DFT results

When delafossite CuAlO2 [R-3m] (-1% uniaxial strain along [0001]) is calculated with PET-MAD-S 1.6 (machine-learned potential), the strain energy is 1.767 meV/atom and the axial stress under uniaxial loading (tensile positive) is -5.681 GPa.

We ran vdW-DF-C09 on tetragonal ordered In$_{0.5}$Al$_{0.5}$Te [I4/mcm] and found that its atomic volume is 29.5 Å3/atom.

We ran PBEsol on triclinic Pb$_{2}$BiNbO$_{6}$ [P$\bar{1}$] (at the lattice parameters of Ba$_{2}$BiNbO$_{6}$) and found that its calculated energy gap is 1.77 eV.

When monoclinic Sn$_{4}$Pb$_{2}$S$_{3}$Te$_{3}$ [P2/m] is calculated with vdW-DF2, the atomic volume is 33.9 Å3/atom.

When orthorhombic BTe [Fmm2] is calculated with rev-vdW-DF2, the atomic volume is 21.1 Å3/atom.

We ran vdW-DF3-opt1 on La3Zn2Cd4 [C2/m] and found that its calculated energy gap is 0.00 eV.

We ran G0W0+BSE on trigonal MgGeTeO$_{6}$ [P312] and found that its E$_{b}$^exc of the direct-exciton ground state is 0.752 eV, its E$_{X}$ (lowest bright state) is 5.690 eV and its BSE refractive index at 589 nm is 1.817.

We ran PBEsol+SOC on cubic MnIr$_{2}$Sn [Fm$\bar{3}$m] and found that its mean density of states in a window of roughly ±0.2 eV centred on E$_{F}$ is 0.553 states/eV per atom, its largest atomic spin magnetic moment is 3.683 μB and its maximum on-site orbital magnetic moment (absolute value) is 0.053 μB.

When RbMoO3Cl [P21/m] is calculated with MACE-MPA-0 (machine-learned potential), the lowest zone-centre optic mode frequency (negative when imaginary) is 34.44 1/cm.

We ran HSE06+BSE on BaZrF6 [Fm-3m] and found that its median optical transition energy is 9.822 eV.

We ran MN15-L on 1T-ZrTe2 [P-3m1] (-1.6% uniaxial strain along [1-100]) and found that its calculated energy gap is 0.00 eV.

When orthorhombic Au$_{2}$HgSnS$_{2}$Te$_{2}$ [Fmm2] is calculated with PBEsol, the atomic volume is 27.9 Å3/atom.

We ran r2SCAN on hexagonal Na$_{6}$CuS$_{4}$ [P6$_{3}$mc] and found that its mean density of states in a window of roughly ±0.4 eV centred on E$_{F}$ is 0.358 states/eV per atom, its spin polarization near the Fermi level is -51.27 % and its largest atomic spin magnetic moment is 0.401 μB.

We ran EAM (force field) on MgTaCo6 [P4/mmm] and found that its bulk elastic modulus is 173 GPa.

When tetragonal MnNi$_{6}$Ga [P4/mmm] is calculated with LDA, the magnetization M is 0.53 μB/atom.

We ran MACE-MPA-0 (machine-learned potential) on PdCo3 [P-6m2] and found that its atomic volume is 12.2 Å3/atom.

We ran r²SCAN+D3(BJ) on In3Ga5Se5S3 [P3m1] and found that its conduction-band effective mass is 0.16 m₀.

When monoclinic Ca$_{3}$MoO$_{6}$ [C2/m] is calculated with LDA, the calculated minimum direct energy gap is 2.306 eV.

We ran HSE06 on tetragonal Ta$_{4}$Ir$_{5}$P$_{5}$ [I$\bar{4}$] and found that its lattice parameter a is 9.171 angstrom, its lattice parameter c is 5.877 angstrom, its crystallographic density D$_{x}$ is 12.36 g/cm3, its mean nearest-neighbour (NN) spacing is 2.477 angstrom, its shortest P–neighbor distance in the first coordination shell is 2.456 angstrom and its longest P bond length in the first coordination shell is 2.988 angstrom.

We ran PBEsol on cubic PuAl$_{3}$ (remark: not the ground state) and found that its magnetization M is 1.37 μB/atom.

When tetragonal LiYbO$_{2}$ [I4$_{1}$/amd] is calculated with PBEsol (remark: 4f levels left out), the calculated minimum direct energy gap is 4.543 eV.

When In2VAsO8 [I-4] is calculated with CHGNet 0.3.0 (machine-learned potential), the atomic volume is 11.4 Å3/atom.

We ran HSE06 on ScSeTe [P-1] and found that its calculated energy gap is 0.89 eV.

When C4N4O4Ge [P21/c] is calculated with r²SCAN+D3(BJ), the crystallographic density D$_{x}$ is 2.189 g/cm3, the mean nearest-neighbour (NN) spacing is 1.226 angstrom, the lattice parameter a is 11.01 angstrom, the unit cell dimension b is 7.276 angstrom, the lattice parameter c is 9.143 angstrom and the lattice parameter β (conventional cell) is 94.21 °.